Calculated properties

crystal  case  functional  remark  result
rhombohedral NiS(10-11) deposited on tetragonal NiF2(100)  -  r²SCAN+rVV10  this method failed a lab check: work of separation  work per unit area to separate the interface into two free surfaces 0.69 J/m^2
CrB-type TaB(010)/monoclinic As2Te3(100) interface  -  r²SCAN+rVV10 with HSE06 band edges  this method failed a lab check: a barrier's change between two metals on one substrate  n-type SBH 0.24 eV; p-type SBH 0.42 eV
Fm-3m GeTe(100) on Pm-3m KHgF3(100)  -  r²SCAN+rVV10  -  work per unit area to separate the interface into two free surfaces 1.48 J/m^2; minimum interfacial distance 1.80 Å; interfacial dipole -0.64 eV
Pm-3m FeCo(110) on P-3m1 Nd2O3(01-11)  -  r²SCAN+rVV10  -  minimum interfacial distance 1.90 Å; interfacial dipole 1.90 eV
CaAg on Ge(111)  -  r2SCAN  -  specific interfacial energy -0.44 J/m^2
ZrCr2/F-terminated diamond(111) interface  -  r2SCAN  -  specific interfacial energy -3.74 J/m^2
CoSi2(111)/Si(111) interface (type B) with interstitial H  0.65×10¹⁴ atoms/cm²  r2SCAN  an idealized interface; this method failed its lab check  electron barrier change due to interface doping, Φ_Bn(doped) − Φ_Bn(clean) 0.06 eV
cubic ErSb(100) deposited on half-Heusler NdPdBi(100)  -  r²SCAN+rVV10  -  minimum interfacial distance 2.76 Å; interfacial dipole 0.32 eV
TaPt2 on Si(001)  -  r²SCAN with HSE06 band edges  this method failed its lab check  n-type SBH 0.62 eV; p-type SBH 0.50 eV
amorphous Al2O3 covered by largely disordered CaRu, with 7 O/nm² at the interface  -  r2SCAN  a learned potential made the glass  workfunction of the detached gate metal 2.808 eV
orthorhombic PtGeSe(010) deposited on tetragonal LaOF(001)  -  r²SCAN+rVV10  -  work per unit area to separate the interface into two free surfaces 0.80 J/m^2; minimum interfacial distance 2.35 Å; interfacial dipole 0.39 eV
cubic ZrMo2(110) deposited on orthorhombic Ca2Si(011)  -  r²SCAN+rVV10  -  minimum interfacial distance 2.63 Å; interfacial dipole 1.91 eV
Pb/AlGaAs2(110) interface  -  r²SCAN with HSE06 band edges  this method failed a lab check: a barrier's change between two contacts on one III–V crystal; this method failed a lab check: a barrier's change between two nitrides or other such compounds on Si or Ge  n-type SBH 1.16 eV; p-type SBH 0.57 eV
Au2Pb/6H-SiC(000-1) interface  -  r²SCAN with HSE06 band edges  this method failed its lab check  n-type SBH 1.49 eV; p-type SBH 1.42 eV
cubic BAs(110)/SiO2(001) [I-42d] heterojunction  -  r²SCAN+rVV10 with HSE06 band edges  -  VBO (film − the substrate) 4.52 eV; CBO (film − the substrate) -1.56 eV
amorphous Al2O3 covered by SnTi  -  r²SCAN with HSE06 band edges  a learned potential made the glass; doubtful  p-type SBH 4.267 eV
H impurity in Ru at T = 850 K  -  r2SCAN  -  strongest segregation energy -0.271 eV; volume increase per atom of solute in solid solution 2.203 Å³
amorphous Si0.6Al0.4O1.8 on GaN  -  r²SCAN with hybrid band edges  a learned potential made the glass  valence-band offset ΔE_v (hole barrier) 1.537 eV
monoclinic La2Si2O7(011) deposited on tetragonal BaTiO3(110)  -  r²SCAN+rVV10  -  work per unit area to separate the interface into two free surfaces 1.13 J/m^2; minimum interfacial distance 2.10 Å; interfacial dipole -0.71 eV
cubic ZrN(100)/orthorhombic Ta3I7(001) interface  -  r²SCAN+rVV10 with HSE06 band edges  this method failed a lab check: a barrier's change between two metals on one substrate  n-type SBH 0.59 eV; p-type SBH 0.65 eV
Pb(001)/InTaO4(010) stack  -  r²SCAN+rVV10  this method failed a lab check: a work of adhesion's change between two substrates  reversible work per unit area to separate the interface into two free surfaces 0.64 J/m^2; work of adhesion (capped at twice the metal surface energy) 0.64 J/m^2; contact angle 68 degrees
Ti3Cu4/O-terminated diamond(100) interface  -  r²SCAN with HSE06 band edges  this method failed its lab check  n-type SBH 2.85 eV; p-type SBH 2.45 eV
N_Ge or N_Si at the SiO2/Si0.5Ge0.5(001) interface  1.62×10¹⁴ atoms/cm²  r2SCAN  another sort of site lies lower; energies inside the oxide are probably several eV too high; a lone dopant may differ; an idealized interface; this method failed its lab check  relative defect energy of X_Si in the interface, referred to the main interface site 4.79 eV; relative defect energy of X_O in the interface, referred to the main interface site -1.01 eV; site energy when replacing silicon in the interior of SiO2, with the main interface site taken as zero 12.50 eV; site energy when replacing oxygen in the interior of SiO2, with the main interface site taken as zero 0.30 eV
Al in place of Si at the interface of SiO2 on Si(110), graded model  1.59×10¹⁴ per cm²  r2SCAN  a nearly equal site gives another shift; includes band bending; an idealized interface; this method failed its lab check  electron potential energy step due to the dopant, SiO2 side minus Si side 0.40 eV